Simulation summary

crystal, functional, remark, base-10 logarithm of the forward reaction rate constant in s⁻¹ at 200 °C, base-10 logarithm of the forward reaction rate constant in s⁻¹ at 300 °C, base-10 logarithm of the forward reaction rate constant in s⁻¹ at 400 °C
reaction CH* → C* + H* on Si-terminated HfSi(210) (axes b < c < a), harmonic transition-state theory on r2SCAN+rVV10//rev-vdW-DF2, the same calculation in rev-vdW-DF2 missed its lab check on barriers, -5.4, -2.1, 0.1